[PBEsol+SOC] Ta₅Cr (space group #123): electronic density of states near the Fermi level (within about 0.2 eV) = 1.276 states/eV per atom
[HSE12s] Sc₃Se₂S (space group #71): electronic density of states near the Fermi level (within about 0.2 eV) = 0.401 states/eV per atom
[r²SCAN+rVV10] ZrNi₂Ag₃ (space group #191): electronic density of states near the Fermi level (within about 0.2 eV) = 0.598 states/eV per atom
[WC] Sc₂AlO (space group #194): electronic density of states near the Fermi level (within about 0.2 eV) = 0.411 states/eV per atom
[DFT-r2SCAN] ZrVNbN₃ (space group #156): electronic density of states near the Fermi level (within about 0.2 eV) = 0.605 states/eV per atom
[r²SCAN+SOC] Fr₂ZnF₅ (space group #123), +1% uniaxial strain along [110] (remark: doubtful: the average over energy may be far from the value at the Fermi level itself, and can even change the other way): electronic density of states near the Fermi level (within about 0.2 eV) = 0.885 states/eV per atom
[rVV10] Cu₃Ir₄Pb₂ (space group #164): electronic density of states near the Fermi level (within about 0.2 eV) = 0.568 states/eV per atom
[DFT-HSE06] MgYIr₂Ga₂ (space group #164), -1% biaxial strain in the (0001) plane: electronic density of states near the Fermi level (within about 0.2 eV) = 0.159 states/eV per atom, energy relative to the unstrained structure = 3.759 meV per atom, direction-averaged in-plane stress σip (positive for tension) = -3.442 GPa
[DFT-PBEsol] Zr₂WV₃ (space group #166), on the lattice of Zr2WMo3: electronic density of states near the Fermi level (within about 0.2 eV) = 1.892 states/eV per atom, orientationally averaged unscreened plasma frequency = 3.798 eV, Drude plasma frequency for light polarized in the basal plane = 3.549 eV, ħω_p,c = 4.252 eV, product of resistivity and electron mean free path, averaged over directions = 8.640 10⁻¹⁶ Ω m², (ρλ)_ab = 9.610 10⁻¹⁶ Ω m²
[DFT-r2SCAN] CoGa₂ (space group #123), -1% biaxial strain in the (110) plane: electronic density of states near the Fermi level (within about 0.2 eV) = 0.503 states/eV per atom, mean magnitude of the group velocity on the Fermi surface = 5.554 10⁵ m/s, orientationally averaged unscreened plasma frequency = 5.931 eV, product of resistivity and electron mean free path, averaged over directions = 9.409 10⁻¹⁶ Ω m², energy relative to the unstrained structure = 2.214 meV per atom, direction-averaged in-plane stress σip (positive for tension) = -2.512 GPa
[DFT-PBEsol] LaPdSn (space group #189): electronic density of states near the Fermi level (within about 0.2 eV) = 0.296 states/eV per atom
[MS-B86bl] ε-Ag₃Sn (space group #59): electronic density of states near the Fermi level (within about 0.2 eV) = 0.275 states/eV per atom
[DFT-HSE06] Nb2Mo (space group Cmcm): electronic density of states near the Fermi level (within about 0.2 eV) = 0.666 states/eV per atom
[rMS-RPBEl] Nb₂Pd (space group #140): electronic density of states near the Fermi level (within about 0.2 eV) = 1.087 states/eV per atom
[BEEF-vdW] InCuSb (space group #216) (remark: doubtful): electronic density of states near the Fermi level (within about 0.2 eV) = 0.474 states/eV per atom, mean magnitude of the group velocity on the Fermi surface = 9.292 10⁵ m/s
[LDA (VWN)] TiNiIrAl (space group #216), at 8 GPa: electronic density of states near the Fermi level (within about 0.2 eV) = 0.714 states/eV per atom, mean magnitude of the group velocity on the Fermi surface = 3.428 10⁵ m/s